DFT results

Formula, Space group, System, Method, Remark, Result
Sc5Rh2In4, "Pbam, No. 55", "DFT-r2SCAN optimised structure, c_0 < a_0 < b_0", LAK + Boltzmann transport with a constant mean free path, the same calculation in r2SCAN missed its lab check; so anisotropic that a polycrystal's value can lie far from the mean, apparent carrier density from the size of the mean Hall coefficient at 295 K 3.77 ×10²² cm⁻³; Hall mobility at 295 K per nm of mean free path 0.734 cm²/(V s)
Ga (elemental gallium), "Cmce, No. 64", "relaxed using the r2SCAN functional, a the shortest axis and b the longest", r2SCAN with spin–orbit coupling + Boltzmann transport with a constant mean free path, the same calculation in r2SCAN missed its lab check; so anisotropic that a polycrystal's value can lie far from the mean, apparent carrier density from the size of the mean Hall coefficient at 295 K 17.8 ×10²² cm⁻³; Hall mobility at 295 K per nm of mean free path 0.180 cm²/(V s)
Pd5Cu5B2, "F-43m, No. 216", r2SCAN-optimized geometry, r2SCAN with spin–orbit coupling + Boltzmann transport with a constant mean free path, the same calculation in r2SCAN missed its lab check; may not be converged, apparent carrier density from the size of the mean Hall coefficient at 295 K 2.90 ×10²² cm⁻³; Hall mobility at 295 K per nm of mean free path 0.953 cm²/(V s)
tetragonal pentatantalum trisilicide, -, r2SCAN-optimized geometry, r2SCAN + Boltzmann transport with a constant mean free path, this method missed its lab check, apparent carrier density from the size of the mean Hall coefficient at 295 K 1.34 ×10²² cm⁻³; Hall mobility at 295 K per nm of mean free path 2.70 cm²/(V s)
HgIn, "R-3m, No. 166", r2SCAN-optimized geometry, r2SCAN + Boltzmann transport with a constant mean free path, "this method missed its lab check; the bands' parts of the mean Hall coefficient nearly cancel, so unequal scattering could change even its sign", apparent carrier density from the size of the mean Hall coefficient at 295 K 16.0 ×10²² cm⁻³; Hall mobility at 295 K per nm of mean free path 0.467 cm²/(V s)
ScNi2Si2, "I4/mmm, No. 139", r2SCAN-optimized geometry, HSE06 + Boltzmann transport with a constant mean free path, the same calculation in r2SCAN missed its lab check, apparent carrier density from the size of the mean Hall coefficient at 295 K 9.19 ×10²² cm⁻³; Hall mobility at 295 K per nm of mean free path 0.744 cm²/(V s)
MgNi6Ge6, "P6/mmm, No. 191", r2SCAN-optimized geometry, LAK + Boltzmann transport with a constant mean free path, the same calculation in r2SCAN missed its lab check; so anisotropic that a polycrystal's value can lie far from the mean, apparent carrier density from the size of the mean Hall coefficient at 295 K 2.47 ×10²² cm⁻³; Hall mobility at 295 K per nm of mean free path 1.85 cm²/(V s)
IrTe2 (iridium ditelluride), "C2/m, No. 12", "r²SCAN geometry, b < c < a setting", LAK + Boltzmann transport with a constant mean free path, the same calculation in r2SCAN missed its lab check; so anisotropic that a polycrystal's value can lie far from the mean, apparent carrier density from the size of the mean Hall coefficient at 295 K 2.44 ×10²² cm⁻³; Hall mobility at 295 K per nm of mean free path 0.442 cm²/(V s)
YIrSn, "Pnma, No. 62", "geometry optimized at the r²SCAN level, axis convention b < a < c", PBEsol + Boltzmann transport with a constant mean free path, the same calculation in r2SCAN missed its lab check; so anisotropic that a polycrystal's value can lie far from the mean, apparent carrier density from the size of the mean Hall coefficient at 295 K 11.8 ×10²² cm⁻³; Hall mobility at 295 K per nm of mean free path 0.310 cm²/(V s)
Li2AgSn, "F-43m, No. 216", r2SCAN-optimized geometry, r2SCAN + Boltzmann transport with a constant mean free path, this method missed its lab check, apparent carrier density from the size of the mean Hall coefficient at 295 K 2.59 ×10²² cm⁻³; Hall mobility at 295 K per nm of mean free path 1.98 cm²/(V s)
L12 Pd3Pb, -, r2SCAN-optimized geometry, LAK + Boltzmann transport with a constant mean free path, the same calculation in r2SCAN missed its lab check, apparent carrier density from the size of the mean Hall coefficient at 295 K 0.145 ×10²² cm⁻³; Hall mobility at 295 K per nm of mean free path 8.08 cm²/(V s)
PtGe2, Pnnm, "r2SCAN structure, axes c < a < b", r2SCAN + Boltzmann transport with a constant mean free path, this method missed its lab check, apparent carrier density from the size of the mean Hall coefficient at 295 K 1.11 ×10²² cm⁻³; Hall mobility at 295 K per nm of mean free path 3.35 cm²/(V s)
Pd8In2Se, "P4/mmm, No. 123", r2SCAN-optimized geometry, r2SCAN + Boltzmann transport with a constant mean free path, this method missed its lab check, apparent carrier density from the size of the mean Hall coefficient at 295 K 1.20 ×10²² cm⁻³; Hall mobility at 295 K per nm of mean free path 1.85 cm²/(V s)
Hf6NiSb2, "P-62m, No. 189", r2SCAN-optimized geometry, r2SCAN + Boltzmann transport with a constant mean free path, this method missed its lab check; so anisotropic that a polycrystal's value can lie far from the mean, apparent carrier density from the size of the mean Hall coefficient at 295 K 0.283 ×10²² cm⁻³
β-NbPd3, "Pmmn, No. 59", "DFT-r2SCAN optimised structure, c_0 < a_0 < b_0", PBEsol + Boltzmann transport with a constant mean free path, the same calculation in r2SCAN missed its lab check; so anisotropic that a polycrystal's value can lie far from the mean, apparent carrier density from the size of the mean Hall coefficient at 295 K 5.60 ×10²² cm⁻³; Hall mobility at 295 K per nm of mean free path 0.552 cm²/(V s)
L21 ScNi2Ga, -, r2SCAN-optimized geometry, r2SCAN + Boltzmann transport with a constant mean free path, this method missed its lab check, apparent carrier density from the size of the mean Hall coefficient at 295 K 5.61 ×10²² cm⁻³; Hall mobility at 295 K per nm of mean free path 1.28 cm²/(V s)
Nb5Ni4P4, "I4/m, No. 87", r2SCAN-optimized geometry, HSE06 + Boltzmann transport with a constant mean free path, the same calculation in r2SCAN missed its lab check, apparent carrier density from the size of the mean Hall coefficient at 295 K 2.11 ×10²² cm⁻³; Hall mobility at 295 K per nm of mean free path 1.15 cm²/(V s)
BaNb4O6, "P4/mmm, No. 123", r2SCAN-optimized geometry, LAK + Boltzmann transport with a constant mean free path, the same calculation in r2SCAN missed its lab check, apparent carrier density from the size of the mean Hall coefficient at 295 K 5.14 ×10²² cm⁻³; Hall mobility at 295 K per nm of mean free path 0.482 cm²/(V s)
hcp Ru, P63/mmc, r2SCAN structure, HSE06 + Boltzmann transport with a constant mean free path, the same calculation in r2SCAN missed its lab check, apparent carrier density from the size of the mean Hall coefficient at 295 K 24.7 ×10²² cm⁻³; Hall mobility at 295 K per nm of mean free path 0.544 cm²/(V s)
La3Pd5Si, Imma, "r2SCAN structure, axes a < c < b", r2SCAN with spin–orbit coupling + Boltzmann transport with a constant mean free path, the same calculation in r2SCAN missed its lab check, apparent carrier density from the size of the mean Hall coefficient at 295 K 1.28 ×10²² cm⁻³; Hall mobility at 295 K per nm of mean free path 1.56 cm²/(V s)
La3HfBi5, "P63/mcm, No. 193", r2SCAN-optimized geometry, r2SCAN with spin–orbit coupling + Boltzmann transport with a constant mean free path, "the same calculation in r2SCAN missed its lab check; without dispersion, so weakly bound layers or chains may lie too far apart; so anisotropic that a polycrystal's value can lie far from the mean", apparent carrier density from the size of the mean Hall coefficient at 295 K 0.502 ×10²² cm⁻³
Sc4Ir7Si6, "Im-3m, No. 229", r2SCAN-optimized geometry, r2SCAN with spin–orbit coupling + Boltzmann transport with a constant mean free path, the same calculation in r2SCAN missed its lab check; the mean Hall coefficient's sign depends on the scattering that is assumed, apparent carrier density from the size of the mean Hall coefficient at 295 K 34.0 ×10²² cm⁻³; Hall mobility at 295 K per nm of mean free path 0.0735 cm²/(V s)
SrAu3In3, "Pmmn, No. 59", "structure optimized with r2SCAN, axes chosen so that c > b > a", r2SCAN with spin–orbit coupling + Boltzmann transport with a constant mean free path, the same calculation in r2SCAN missed its lab check, apparent carrier density from the size of the mean Hall coefficient at 295 K 3.82 ×10²² cm⁻³; Hall mobility at 295 K per nm of mean free path 0.848 cm²/(V s)
LaNiSn2, "Cmcm, No. 63", "relaxed using the r2SCAN functional, a the shortest axis and b the longest", LAK + Boltzmann transport with a constant mean free path, the same calculation in r2SCAN missed its lab check, apparent carrier density from the size of the mean Hall coefficient at 295 K 2.00 ×10²² cm⁻³; Hall mobility at 295 K per nm of mean free path 1.73 cm²/(V s)